Relaxed structures from a DFT study of these cases:
- interstitial N in Al3Zr (I4/mmm)
- interstitial N next to a vacancy of Zr in Al3Zr (I4/mmm)
- interstitial N next to a vacancy of Al in Al3Zr (I4/mmm)

They can include metastable forms and reference structures, such as a clean host or a free molecule. Learned potentials proposed many of the starting structures, and made any amorphous part.

A periodic cell (Al150NZr50), relaxed in r2SCAN:
201
Lattice="10.0055 -10.0055 -8.6106 10.0055 10.0055 8.6106 -10.0055 -10.0055 8.6106" pbc="T T T"
Al 7.999 -12.007 -6.461
Al 8.007 -8.011 -6.455
Al 5.996 -12.007 -4.314
Al 8 -10.009 -4.318
Al 6.008 -8.009 -4.306
Al 10.005 -8.01 -4.309
Al 8.011 -6.012 -4.302
Al 12 -6.012 -4.302
Al 5.989 -14.003 -2.177
Al 5.989 -10.01 -2.177
Al 6.014 -6.013 -2.151
Al 10.005 -6.014 -2.155
Zr 3.987 -12.007 -2.053
Zr 7.985 -12.007 -2.092
Zr 4 -8.003 -2.045
Zr 8.008 -8.024 -2.038
Zr 4.026 -4.008 -2.032
Zr 8.01 -4.008 -2.039
Zr 12.001 -4.008 -2.039
Zr 15.985 -4.008 -2.032
Al 1.997 -16.012 -0.003
Al 0 -14.012 -0.001
Al 3.983 -14.01 -0.002
Al 1.993 -12.007 -0.001
Al 5.973 -12.007 -0.028
Al 0 -10.002 -0.001
Al 3.983 -10.004 -0.002
Al 8.01 -10.042 -0.003
Al 1.997 -8.002 -0.003
Al 6.002 -8.01 0.005
Al 10.005 -8.01 -0.007
Al 4.007 -6.006 0.001
Al 8.003 -6.017 0.007
Al 12.008 -6.017 0.007
Al 2.007 -4 -0.004
Al 6.015 -4.011 0.007
Al 10.005 -4.013 0.003
Al 13.996 -4.011 0.007
Al 4.015 -2.001 0.006
Al 8.012 -2.001 0.005
Al 11.999 -2.001 0.005
Al 15.996 -2.001 0.006
Al 2.007 -0.002 -0.004
Al 6.015 0.009 0.007
Al 13.996 0.009 0.007
Al 18.004 -0.002 -0.004
Zr 0 -16.015 2.046
Zr 3.988 -16.018 2.046
Zr 0 -12.007 2.049
Zr 3.989 -12.007 2.049
Zr 0 -7.998 2.046
Zr 3.988 -7.996 2.046
Zr 8.01 -8.035 2.049
Zr 0 -3.999 2.035
Zr 4.009 -4.004 2.042
Zr 8.011 -4.01 2.048
Zr 12 -4.01 2.048
Zr 16.002 -4.004 2.042
Zr 0 -0.003 2.035
Zr 4.009 0.002 2.042
Zr 8.011 0.008 2.048
Zr 12 0.008 2.048
Zr 16.002 0.002 2.042
Al 5.957 -14.029 2.147
Zr 7.88 -12.007 2.064
Al 5.957 -9.984 2.147
Al 2.006 -2.001 2.149
Al -1.992 -14.013 2.163
Al 1.992 -14.013 2.163
Al -1.992 -10.001 2.163
Al 1.992 -10.001 2.163
Al -1.998 -5.996 2.155
Al 1.998 -5.996 2.155
Al 6.008 -6.011 2.164
Al 10.005 -6.027 2.168
Al 6.012 -2.001 2.169
Al 10.005 -2.001 2.166
Al 13.999 -2.001 2.169
Al 1.998 1.994 2.155
Al 6.008 2.009 2.164
Al 10.005 2.025 2.168
Al 14.003 2.009 2.164
Al -3.982 -14.016 4.312
Al 0 -14.011 4.31
Al 3.982 -14.016 4.312
Al -1.994 -12.007 4.311
Al 1.994 -12.007 4.311
Al 5.97 -12.007 4.325
Al -3.982 -9.998 4.312
Al 0 -10.002 4.31
Al 3.982 -9.998 4.312
Al 7.934 -9.976 4.342
Al -1.994 -7.996 4.309
Al 1.994 -7.996 4.309
Al 5.986 -7.995 4.31
Al 10.005 -8.032 4.296
Al -3.998 -5.999 4.304
Al 0 -5.997 4.301
Al 3.998 -5.999 4.304
Al 8.007 -6.016 4.307
Al 12.004 -6.016 4.307
Al -2.005 -3.998 4.292
Al 2.005 -3.998 4.292
Al 6.013 -4.006 4.302
Al 10.005 -4.01 4.305
Al 13.998 -4.006 4.302
Al 0 -2.001 4.277
Al 4.009 -2.001 4.297
Al 8.01 -2.001 4.305
Al 12.001 -2.001 4.305
Al 2.005 -0.004 4.292
Al 6.013 0.003 4.302
Al 10.005 0.007 4.305
Al 13.998 0.003 4.302
Al 3.998 1.996 4.304
Al 8.007 2.013 4.307
Al 12.004 2.013 4.307
Al 5.986 3.993 4.31
Al 10.005 4.03 4.296
Al 14.025 3.993 4.31
Al 7.969 -12.007 6.449
Al 7.998 -8.007 6.446
Al 0 -3.984 6.407
Al 4.016 -3.998 6.434
Al 8.01 -4.006 6.446
Al 12.001 -4.006 6.446
Al 0 -0.019 6.407
Al 4.016 -0.004 6.434
Al 8.01 0.004 6.446
Al 12.001 0.004 6.446
Al 7.998 4.005 6.446
Al 12.013 4.005 6.446
Al -3.986 -12.007 6.452
Al 0 -12.007 6.452
Al 3.986 -12.007 6.452
Al -3.992 -7.995 6.46
Al 0 -7.993 6.456
Al 3.992 -7.995 6.46
Zr 2.021 -2.001 6.519
Al 3.992 3.993 6.46
Zr 10.005 6.012 6.547
Zr -5.98 -10 6.579
Zr -1.995 -10 6.571
Zr 1.995 -10 6.571
Zr 5.98 -10 6.579
Zr -6.005 -6.004 6.565
Zr -1.997 -5.984 6.573
Zr 1.997 -5.984 6.573
Zr 6.005 -6.004 6.565
Zr 10.005 -6.008 6.564
Zr 6.018 -2.001 6.558
Zr 10.005 -2.001 6.564
Zr 1.997 1.982 6.573
Zr 6.005 2.002 6.565
Zr 10.005 2.006 6.564
Al 0 -2.001 8.502
Al 0 -9.995 8.614
Al -5.998 -8.002 8.611
Al -2.002 -7.991 8.617
Al 2.002 -7.991 8.617
Al 5.998 -8.002 8.611
Al 10.005 -8.012 8.604
Al -4.004 -5.998 8.616
Al 0 -5.998 8.604
Al 4.004 -5.998 8.616
Al 8.008 -6.006 8.608
Al -1.995 -3.966 8.608
Al 1.995 -3.966 8.608
Al 6.022 -4.004 8.609
Al 4.033 -2.001 8.583
Al 8.013 -2.001 8.61
Al 1.995 -0.036 8.608
Al 6.022 0.002 8.609
Al 4.004 1.996 8.616
Al 8.008 2.004 8.608
Al 5.998 4 8.611
Al 10.005 4.009 8.604
Al 7.999 6.006 8.607
Al 10.005 8.004 8.601
Zr -1.996 -5.973 10.66
Zr 1.996 -5.973 10.66
Zr 6.017 -6.012 10.656
Al 0 -3.918 10.665
Zr 2.126 -2.001 10.675
Zr 6.016 -2.001 10.66
Al 0 -0.085 10.665
Zr 1.996 1.971 10.66
Zr 6.017 2.01 10.656
Al 4.049 -4.023 10.758
Al 4.049 0.021 10.758
Al 3.997 3.994 10.775
N 0 -2.001 11.199
Al 4.035 -2.001 12.936
Al 4.019 2.01 12.92
Al -2.071 -4.031 12.952
Al 2.071 -4.031 12.952
Al 2.071 0.029 12.952
Al 0 -2.001 13.09
Al 2.037 -2.001 15.06
Al 2.008 1.998 15.057
Zr 0 -0.008 15.158

A periodic cell (Al150NZr50), relaxed in r2SCAN:
201
Lattice="10.0055 -10.0055 -8.6106 10.0055 10.0055 8.6106 -10.0055 -10.0055 8.6106" pbc="T T T"
Al 7.996 -7.996 -6.415
Al 5.997 -12.01 -4.294
Al 7.981 -10.005 -4.262
Al 5.997 -8 -4.294
Al 10.005 -7.981 -4.262
Al 8 -5.997 -4.294
Al 12.01 -5.997 -4.294
Al 5.997 -10.005 -2.152
Al 5.999 -5.999 -2.155
Al 10.005 -5.997 -2.152
Zr 3.997 -12.008 -2.044
Zr 3.997 -8.003 -2.044
Zr 7.998 -7.998 -2.029
Zr 4 -4 -2.047
Zr 8.003 -3.997 -2.044
Zr 12.008 -3.997 -2.044
Al 0 -18.014 0
Al 2.008 -16.024 0
Al 0 -14.025 0
Al 3.997 -14.011 0
Al 1.998 -12.011 0
Al 5.996 -12.01 0
Al 0 -10.005 0
Al 3.992 -10.005 0
Al 7.999 -10.005 0
Al 1.998 -8 0
Al 5.996 -8.001 0
Al 10.005 -7.999 0
Al 0 -5.986 0
Al 3.997 -6 0
Al 8.001 -5.996 0
Al 12.01 -5.996 0
Al 2.008 -3.987 0
Al 6 -3.997 0
Al 10.005 -3.992 0
Al 14.011 -3.997 0
Al 0 -1.997 0
Al 3.987 -2.008 0
Al 8 -1.998 0
Al 12.011 -1.998 0
Al 16.024 -2.008 0
N 0 0 0
Al 1.997 0 0
Al 5.986 0 0
Al 10.005 0 0
Al 14.025 0 0
Al 18.014 0 0
Zr 0 -12.012 2.045
Zr 3.997 -12.008 2.044
Zr 0 -7.999 2.045
Zr 3.997 -8.003 2.044
Zr 7.998 -7.998 2.029
Zr 4 -4 2.047
Zr 8.003 -3.997 2.044
Zr 12.008 -3.997 2.044
Zr 7.999 0 2.045
Zr 12.012 0 2.045
Zr 0 -16.027 2.052
Zr 0 -3.984 2.052
Zr 3.984 0 2.052
Zr 16.027 0 2.052
Al -1.998 -14.014 2.162
Al 1.998 -14.014 2.162
Al -1.997 -10.005 2.161
Al 1.997 -10.005 2.161
Al 5.997 -10.005 2.152
Al -1.998 -5.997 2.162
Al 1.998 -5.997 2.162
Al 5.999 -5.999 2.155
Al 10.005 -5.997 2.152
Al -2.009 -2.009 2.196
Al 2.009 -2.009 2.196
Al 5.997 -1.998 2.162
Al 10.005 -1.997 2.161
Al 14.014 -1.998 2.162
Zr 0 0 2.203
Al 2.009 2.009 2.196
Al 5.997 1.998 2.162
Al 10.005 1.997 2.161
Al 14.014 1.998 2.162
Al -4.002 -14.007 4.305
Al 0 -14.008 4.307
Al 4.002 -14.007 4.305
Al -2.001 -12.006 4.305
Al 2.001 -12.006 4.305
Al 5.997 -12.01 4.294
Al -4.003 -10.005 4.303
Al 0 -10.005 4.305
Al 4.003 -10.005 4.303
Al 7.981 -10.005 4.262
Al -2.001 -8.005 4.305
Al 2.001 -8.005 4.305
Al 5.997 -8 4.294
Al 10.005 -7.981 4.262
Al -4.002 -6.004 4.305
Al 0 -6.003 4.307
Al 4.002 -6.004 4.305
Al 8 -5.997 4.294
Al 12.01 -5.997 4.294
Al -2.005 -4.009 4.317
Al 2.005 -4.009 4.317
Al 6.004 -4.002 4.305
Al 10.005 -4.003 4.303
Al 14.007 -4.002 4.305
Al 0 -2.025 4.349
Al 4.009 -2.005 4.317
Al 8.005 -2.001 4.305
Al 12.006 -2.001 4.305
Al 2.025 0 4.349
Al 6.003 0 4.307
Al 10.005 0 4.305
Al 14.008 0 4.307
Al 4.009 2.005 4.317
Al 8.005 2.001 4.305
Al 12.006 2.001 4.305
Al 6.004 4.002 4.305
Al 10.005 4.003 4.303
Al 14.007 4.002 4.305
Al -4.008 -12.003 6.449
Al 0 -12.003 6.45
Al 4.008 -12.003 6.449
Al -4.008 -8.007 6.449
Al 0 -8.008 6.45
Al 4.008 -8.007 6.449
Al 7.996 -7.996 6.415
Al 8.007 -4.008 6.449
Al 12.003 -4.008 6.449
Al 8.008 0 6.45
Al 12.003 0 6.45
Al 8.007 4.008 6.449
Al 12.003 4.008 6.449
Al -4.006 -4.006 6.456
Al 0 -4.008 6.459
Al 4.006 -4.006 6.456
Al 0 0 6.462
Al 4.008 0 6.459
Al 4.006 4.006 6.456
Zr -6.022 -10.005 6.559
Zr -2.007 -10.005 6.566
Zr 2.007 -10.005 6.566
Zr 6.022 -10.005 6.559
Zr -6.005 -6.005 6.563
Zr -2.003 -6.008 6.567
Zr 2.003 -6.008 6.567
Zr 6.005 -6.005 6.563
Zr 10.005 -6.022 6.559
Zr -2.007 -2.007 6.581
Zr 2.007 -2.007 6.581
Zr 6.008 -2.003 6.567
Zr 10.005 -2.007 6.566
Zr 2.007 2.007 6.581
Zr 6.008 2.003 6.567
Zr 10.005 2.007 6.566
Zr 6.005 6.005 6.563
Zr 10.005 6.022 6.559
Al -6.019 -7.998 8.611
Al -2.005 -8.008 8.611
Al 2.005 -8.008 8.611
Al 6.019 -7.998 8.611
Al -4.006 -6.008 8.611
Al 0 -6.013 8.611
Al 4.006 -6.008 8.611
Al 7.998 -6.019 8.611
Al -2.005 -4.009 8.611
Al 2.005 -4.009 8.611
Al 6.008 -4.006 8.611
Al 0 -2.006 8.611
Al 4.009 -2.005 8.611
Al 8.008 -2.005 8.611
Al 2.006 0 8.611
Al 6.013 0 8.611
Al 4.009 2.005 8.611
Al 8.008 2.005 8.611
Al 6.008 4.006 8.611
Al 7.998 6.019 8.611
Zr -2.007 -2.007 10.64
Zr 2.007 -2.007 10.64
Zr 2.007 2.007 10.64
Zr -6.005 -6.005 10.658
Zr -2.003 -6.008 10.655
Zr 2.003 -6.008 10.655
Zr 6.005 -6.005 10.658
Zr 6.008 -2.003 10.655
Zr 6.008 2.003 10.655
Zr 6.005 6.005 10.658
Al -4.006 -4.006 10.765
Al 0 -4.008 10.762
Al 4.006 -4.006 10.765
Al 0 0 10.759
Al 4.008 0 10.762
Al 4.006 4.006 10.765
Al -2.005 -4.009 12.904
Al 2.005 -4.009 12.904
Al 0 -2.025 12.873
Al 4.009 -2.005 12.904
Al 2.025 0 12.873
Al 4.009 2.005 12.904
Al -2.009 -2.009 15.026
Al 2.009 -2.009 15.026
Zr 0 0 15.019
Al 2.009 2.009 15.026

A periodic cell (Al150NZr50), relaxed in r2SCAN:
201
Lattice="10.0055 -10.0055 -8.6106 10.0055 10.0055 8.6106 -10.0055 -10.0055 8.6106" pbc="T T T"
Al 8.004 -8.001 -6.45
Al 6.003 -12.007 -4.317
Al 8.004 -10.005 -4.317
Al 6.003 -8.002 -4.31
Al 10.005 -8.002 -4.31
Al 8.004 -6.002 -4.306
Al 12.004 -6.004 -4.303
Al 6.004 -10.006 -2.177
Al 6.005 -6.003 -2.161
Al 10.004 -6.003 -2.161
Zr 4.001 -12.007 -2.052
Zr 8.004 -8.003 -2.052
Zr 4.006 -8.008 -2.043
Zr 4.006 -4.004 -2.042
Zr 8.004 -4.002 -2.045
Zr 12.003 -4.004 -2.042
Al 0.005 -18.002 0.006
Al 2.002 -16.006 0.001
Al 0.003 -14.006 0.001
Al 4.002 -14.005 -0.003
Al 2.003 -12.007 0
Al 6.001 -12.007 -0.034
Al 0.003 -10.008 0.001
Al 4.002 -10.008 -0.003
Al 8.004 -10.003 -0.034
Al 2.002 -8.007 0.001
Al 6.006 -8.004 -0.003
Al 10.003 -8.004 -0.003
Al 0.005 -6.011 0.006
Al 4.005 -6.005 0.001
Al 8.004 -6.005 0
Al 12.004 -6.005 0.001
Al 2.009 -4.007 0.006
Al 6.005 -4.005 0.001
Al 10.003 -4.005 0.001
Al 14 -4.007 0.006
Al 4.012 -2.001 0.004
Al 8.004 -2.001 0.001
Al 11.997 -2.001 0.004
Al 16.01 -2.001 -0.006
Al 2.009 0.005 0.006
Al 6.005 0.003 0.001
Al 10.003 0.003 0.001
Al 14 0.005 0.006
Zr 0.001 -16.005 2.047
Zr 0.006 -12.007 2.048
Zr 0.001 -8.008 2.047
Zr 4.001 -8.003 2.047
Zr -0.001 -4.001 2.039
Zr 4.006 -4.004 2.047
Zr 8.004 -4.008 2.048
Zr 12.003 -4.004 2.047
Zr -0.001 -0.001 2.039
Zr 4.006 0.001 2.047
Zr 8.004 0.006 2.048
Zr 12.003 0.001 2.047
Zr 16.01 -0.001 2.039
Zr 4.023 -12.007 2.053
Al 5.991 -9.993 2.128
Zr 8.004 -8.025 2.053
Al -2.001 -14.004 2.163
Al 2.006 -14.005 2.164
Al -2.001 -10.009 2.163
Al 2.006 -10.008 2.164
Al -2.001 -6.007 2.161
Al 2.001 -6.004 2.164
Al 6.006 -6.008 2.164
Al 10.003 -6.008 2.164
Al -2.001 -2.001 2.159
Al 2.005 -2.001 2.161
Al 6.007 -2.001 2.163
Al 10.002 -2.001 2.163
Al 14.004 -2.001 2.161
Al 2.001 2.001 2.164
Al 6.006 2.006 2.164
Al 10.003 2.006 2.164
Al 14.007 2.001 2.164
Al -4.006 -14.006 4.306
Al 0.003 -14.006 4.306
Al 4.007 -14.021 4.309
Al -2.001 -12.007 4.309
Al 2.021 -12.007 4.314
Al 5.979 -12.007 4.34
Al -4.006 -10.007 4.306
Al 0.003 -10.007 4.306
Al 4.007 -9.992 4.309
Al 8.004 -9.981 4.34
Al -2.001 -8.006 4.304
Al 1.999 -8.004 4.307
Al 5.99 -8.009 4.309
Al 10.019 -8.009 4.309
Al -4.002 -6.006 4.301
Al 0 -6.006 4.301
Al 4.002 -6.001 4.307
Al 8.004 -6.023 4.314
Al 12.007 -6.001 4.307
Al -2.001 -4.003 4.294
Al 2.003 -4.002 4.301
Al 6.005 -4.006 4.306
Al 10.004 -4.006 4.306
Al 14.005 -4.002 4.301
Al 0 -2.001 4.294
Al 4.004 -2.001 4.304
Al 8.004 -2.001 4.309
Al 12.005 -2.001 4.304
Al 2.003 0 4.301
Al 6.005 0.003 4.306
Al 10.004 0.003 4.306
Al 14.005 0 4.301
Al 4.002 1.999 4.307
Al 8.004 2.021 4.314
Al 12.007 1.999 4.307
Al 5.99 4.007 4.309
Al 10.019 4.007 4.309
Al 14.01 4.002 4.307
Al -4.001 -8.005 6.449
Al -0.001 -8.005 6.449
Al -4.002 -4.002 6.434
Al 0 -4.002 6.434
Al 4.003 -4.001 6.449
Al 12.006 -4.001 6.449
Al 0 0 6.434
Al 4.003 -0.001 6.449
Al 12.006 -0.001 6.449
Al -4.001 -12.007 6.452
Al -0.001 -12.007 6.452
Al 3.996 -12.007 6.481
Al 3.994 -7.996 6.458
Al 8.004 -7.998 6.481
Al 8.004 -4.001 6.452
Zr -2.001 -2.001 6.542
Al 8.004 -0.001 6.452
Al 3.994 3.994 6.458
Al 8.004 3.996 6.481
Al 12.015 3.994 6.458
Zr -6 -10.004 6.568
Zr -2.001 -10.005 6.565
Zr 1.997 -10.004 6.568
Zr 5.984 -9.986 6.586
Zr -6 -6 6.567
Zr -2.001 -6.004 6.558
Zr 1.998 -6 6.567
Zr 6.001 -6 6.568
Zr 10.007 -6 6.568
Zr 2.002 -2.001 6.558
Zr 6.003 -2.001 6.565
Zr 10.006 -2.001 6.565
Zr 1.998 1.998 6.567
Zr 6.001 1.997 6.568
Zr 10.007 1.997 6.568
Zr 5.984 5.984 6.586
Zr 10.025 5.984 6.586
Al 8.004 -10.007 8.605
Al -6 -8.003 8.612
Al -2.001 -8.003 8.611
Al 1.998 -8.003 8.612
Al 5.998 -7.997 8.617
Al -3.999 -6.004 8.608
Al -0.003 -6.004 8.608
Al 4.001 -6 8.612
Al 8.004 -5.994 8.614
Al -2.001 -4.004 8.576
Al 2.002 -3.999 8.608
Al 6 -4 8.612
Al 0.002 -2.001 8.576
Al 4.001 -2.001 8.611
Al 8.004 -2.001 8.612
Al 2.002 -0.003 8.608
Al 6 -0.002 8.612
Al 4.001 1.998 8.612
Al 8.004 1.992 8.614
Al 5.998 3.994 8.617
Al 8.004 6.004 8.605
Al 10.004 8.004 8.605
Zr -2.001 -2.001 10.615
Zr -6.005 -6.005 10.657
Zr -2.001 -5.983 10.663
Zr 2.003 -6.005 10.657
Zr 6.002 -6 10.658
Al -4.015 -4.015 10.739
Al 0.013 -4.015 10.739
Zr 1.981 -2.001 10.663
Zr 5.997 -2.001 10.658
Al 0.013 0.013 10.739
Zr 2.003 2.003 10.657
Zr 6.002 1.997 10.658
Zr 6.004 6.004 10.65
Al 3.997 -4 10.774
Al 3.997 -0.003 10.774
Al 4.002 4.002 10.775
N -2.001 -2.001 12.791
Al 1.996 -4.016 12.92
Al 3.983 -2.001 12.925
Al 1.996 0.014 12.92
Al 4.005 2.002 12.918
Al -2.001 -4.027 12.951
Al 0.025 -2.001 12.951
Al -2.001 -2.001 14.923
Al 2.007 -2.001 15.092
Al 2.009 2.009 15.068
Zr 0.019 0.019 15.196

A periodic cell (Al150NZr49), relaxed in r2SCAN:
200
Lattice="10.0055 -10.0055 -8.6106 10.0055 10.0055 8.6106 -10.0055 -10.0055 8.6106" pbc="T T T"
Al 8.004 -8.004 -6.458
Al 5.992 -12.007 -4.334
Al 8.004 -9.995 -4.334
Al 6.006 -8.007 -4.309
Al 10.002 -8.007 -4.309
Al 8.004 -6.011 -4.301
Al 11.998 -6.009 -4.3
Al 6.009 -10.011 -2.163
Al 6.01 -6.016 -2.154
Al 9.999 -6.016 -2.154
Zr 4.03 -12.007 -2.036
Zr 4.013 -8.015 -2.033
Zr 8.004 -8.032 -2.036
Zr 4.01 -4.006 -2.042
Zr 8.004 -4.008 -2.04
Zr 11.999 -4.006 -2.042
Al 2.005 -16.004 0.004
Al 0.005 -14.006 0.003
Al 4.03 -14.006 0.018
Al 2.019 -12.007 0.002
Al 0.005 -10.007 0.003
Al 4.03 -10.007 0.018
Al 2.005 -8.009 0.004
Al 6.005 -8.032 0.018
Al 10.004 -8.032 0.018
Al 4.007 -6.007 0.004
Al 8.004 -6.021 0.002
Al 12.002 -6.007 0.004
Al 2.005 -4.004 -0.007
Al 6.005 -4.007 0.003
Al 10.004 -4.007 0.003
Al 14.004 -4.004 -0.007
Al 4.008 -2.001 -0.002
Al 8.004 -2.001 0.003
Al 12.001 -2.001 -0.002
Al 16.006 -2.001 -0.014
Al 6.005 0.005 0.003
Al 10.004 0.005 0.003
Al 6.061 -12.007 0.098
Al 8.004 -10.064 0.098
Zr -0.003 -16.009 2.046
Zr 0.007 -12.007 2.045
Zr -0.003 -8.004 2.046
Zr 0.003 -4.005 2.024
Zr 4.002 -3.999 2.046
Zr 8.004 -4.01 2.045
Zr 12.007 -3.999 2.046
Zr 0.003 0.003 2.024
Zr 4.002 -0.003 2.046
Zr 8.004 0.007 2.045
Zr 12.007 -0.003 2.046
Zr 16.006 0.003 2.024
Zr 4.007 -12.007 2.054
Zr 4.002 -8.004 2.052
Zr 8.004 -8.009 2.054
Al -2.001 -2.001 2.148
Al -2.001 -14.006 2.165
Al 2.005 -14.011 2.166
Al 6.055 -10.057 2.211
Al -2.001 -10.008 2.165
Al 2.005 -10.002 2.166
Al -2.001 -6.004 2.152
Al 2.004 -6.006 2.156
Al 6 -6.007 2.166
Al 10.009 -6.007 2.166
Al 2.001 -2.001 2.152
Al 6.005 -2.001 2.165
Al 10.003 -2.001 2.165
Al 14.007 -2.001 2.152
Al 2.004 2.004 2.156
Al 6 2.005 2.166
Al 10.009 2.005 2.166
Al 14.005 2.004 2.156
Al -4 -14.011 4.309
Al -0.002 -14.011 4.309
Al 3.994 -14.021 4.305
Al -2.001 -12.007 4.306
Al 2.001 -12.007 4.311
Al 5.982 -12.007 4.296
Al -4 -10.002 4.309
Al -0.002 -10.002 4.309
Al 3.994 -9.992 4.305
Al 8.004 -9.984 4.296
Al -2.001 -7.997 4.31
Al 1.993 -7.999 4.31
Al 5.99 -7.997 4.305
Al 10.019 -7.997 4.305
Al -3.999 -6 4.301
Al -0.003 -6 4.301
Al 3.997 -5.995 4.31
Al 8.004 -6.003 4.311
Al 12.012 -5.995 4.31
Al -2.001 -4.013 4.277
Al 1.998 -3.999 4.301
Al 6 -4 4.309
Al 10.009 -4 4.309
Al 14.011 -3.999 4.301
Al 0.011 -2.001 4.277
Al 3.995 -2.001 4.31
Al 8.004 -2.001 4.306
Al 12.014 -2.001 4.31
Al 1.998 -0.003 4.301
Al 6 -0.002 4.309
Al 10.009 -0.002 4.309
Al 14.011 -0.003 4.301
Al 3.997 1.993 4.31
Al 8.004 2.001 4.311
Al 12.012 1.993 4.31
Al 5.99 3.994 4.305
Al 10.019 3.994 4.305
Al 14.016 3.997 4.31
Al 3.997 -12.007 6.428
Al 8.004 -8 6.428
Al -3.996 -3.996 6.448
Al -0.006 -3.996 6.448
Zr -2.001 -2.001 6.443
Al -0.006 -0.006 6.448
Al 8.004 3.997 6.428
Al -3.998 -12.007 6.451
Al -0.004 -12.007 6.451
Al -3.996 -7.992 6.457
Al -0.007 -7.992 6.457
Al 3.998 -8 6.461
Al 3.99 -3.996 6.457
Al 8.004 -3.998 6.451
Al 12.019 -3.996 6.457
Al 3.99 -0.007 6.457
Al 8.004 -0.004 6.451
Al 12.019 -0.007 6.457
Al 3.998 3.998 6.461
Al 12.011 3.998 6.461
Zr -5.995 -10.001 6.569
Zr -2.001 -9.999 6.57
Zr 1.993 -10.001 6.569
Zr 6.005 -10.007 6.554
Zr -5.993 -5.993 6.577
Zr -2.001 -5.975 6.574
Zr 1.99 -5.993 6.577
Zr 5.999 -5.995 6.569
Zr 10.009 -5.995 6.569
Zr 1.973 -2.001 6.574
Zr 5.997 -2.001 6.57
Zr 10.012 -2.001 6.57
Zr 1.99 1.99 6.577
Zr 5.999 1.993 6.569
Zr 10.009 1.993 6.569
Zr 6.005 6.005 6.554
Zr 10.004 6.005 6.554
Al -8.001 -10.004 8.604
Al 3.998 -10.004 8.604
Al 8.004 -10.003 8.597
Al -5.998 -8 8.615
Al -2.001 -7.987 8.612
Al 1.996 -8 8.615
Al 6.002 -8.001 8.604
Al 10.007 -8.001 8.604
Al -4.001 -5.976 8.629
Al -0.002 -5.976 8.629
Al 3.998 -5.998 8.615
Al 8.004 -5.997 8.609
Al 1.973 -4.001 8.629
Al 5.998 -4 8.614
Al 3.985 -2.001 8.612
Al 8.004 -2.001 8.614
Al 1.973 -0.002 8.629
Al 5.998 -0.002 8.614
Al 3.998 1.996 8.615
Al 8.004 1.995 8.609
Al 6.002 3.998 8.604
Al 10.007 3.998 8.604
Al 8.004 6.001 8.597
Al 10.008 8.004 8.597
Al -2.001 -3.944 8.709
N -2.001 -2.001 8.749
Al -0.058 -2.001 8.709
Zr 6 6 10.635
Zr -6.003 -6.003 10.663
Zr -2.001 -5.999 10.665
Zr 2.001 -6.003 10.663
Zr 6.006 -6.003 10.656
Zr 1.997 -2.001 10.665
Zr 5.996 -2.001 10.656
Zr 2.001 2.001 10.663
Zr 6.006 2.001 10.656
Al -3.95 -3.95 10.821
Al -0.052 -3.95 10.821
Al 3.998 -4.005 10.777
Al -0.052 -0.052 10.821
Al 3.998 0.003 10.777
Al 4 4 10.766
Al -2.001 -4.023 12.906
Al 2.009 -4.016 12.915
Al 0.021 -2.001 12.906
Al 4.003 -2.001 12.921
Al 2.009 0.014 12.915
Al 4.01 2.007 12.921
Al -2.001 -2.001 14.999
Al 2.006 -2.001 15.039
Al 2.006 2.006 15.071
Zr -0.002 -0.002 15.165
